Crystal & Symmetry & System & Method & Remark & Result \\
\hline
RuNiCl$_6$ & - & 2D slab, both in-plane lattice constants changed by -1% & MACE-MPA-0 (machine-learned potential) & - & strain energy per atom 1.203 meV atom⁻¹; avg. in-plane σ$_{2D}$ (tension > 0) -0.492 N/m \\
pyrite-type SnO2 & Pa-3 & +2% biaxial strain in the (111) plane & PBE & - & strain energy per atom 9.047 meV atom⁻¹; average in-plane stress (tensile positive) 6.295 GPa \\
PBr$_3$ & P6$_3$, hexagonal & under biaxial strain of +1% in the (0001) plane, other dimensions fixed & r²SCAN+D3(BJ) & - & strain energy per atom 0.168 meV atom⁻¹; average in-plane stress (tensile positive) 0.141 GPa \\
Pd$_6$GeBi & R-3m, rhombohedral & biaxial ε$_∥$ = -1.5%, (0001) plane & MACE-MPA-0 (machine-learned potential) & - & strain energy per atom 4.668 meV atom⁻¹; average in-plane stress (tensile positive) -2.943 GPa \\
WS$_2$ & - & 2D slab, both in-plane lattice constants changed by +0.75% & r²SCAN & - & strain energy per atom 1.739 meV atom⁻¹; avg. in-plane σ$_{2D}$ (tension > 0) 1.405 N/m \\
Al$_4$S$_3$Se$_3$ & P2/m, monoclinic & uniaxially strained by -1.5% along [100] & PBE+D3(BJ) & - & strain energy per atom 1.917 meV atom⁻¹; uniaxial normal stress (compression negative) -2.058 GPa \\
BaSrTi$_2$O$_6$ & Pmm2, orthorhombic & under uniaxial strain of +2.25% in the [100] direction, other dimensions fixed & vdW-DF-cx & - & strain energy per atom 5.849 meV atom⁻¹; uniaxial normal stress (compression negative) 6.498 GPa \\
CdZnSe2 & R3m & +1% biaxial strain in the (0001) plane & PET-OMAD-S+D3(BJ) (machine-learned potential) & - & strain energy per atom 1.539 meV atom⁻¹; average in-plane stress (tensile positive) 0.999 GPa \\
TiTa & Cmmm & -2.4% uniaxial strain along [100] & EAM (force field) & - & strain energy per atom 2.078 meV atom⁻¹; uniaxial normal stress (compression negative) -1.514 GPa \\
Ge$_4$SnC$_3$ & P3m1, trigonal & under biaxial strain of +1.5% in the (0001) plane, other dimensions fixed & PET-OMat-S (machine-learned potential) & - & strain energy per atom 4.618 meV atom⁻¹; average in-plane stress (tensile positive) 2.930 GPa \\
Al8C3Si3 & Cm & -2% biaxial strain in the (001) plane & PBE & doubtful & strain energy per atom 7.980 meV atom⁻¹ \\
MgSiO$_3$ ilmenite & - & under biaxial strain of +3% in the (0001) plane, other dimensions fixed & PET-OMat-S (machine-learned potential) & - & strain energy per atom 26.59 meV atom⁻¹; average in-plane stress (tensile positive) 14.69 GPa \\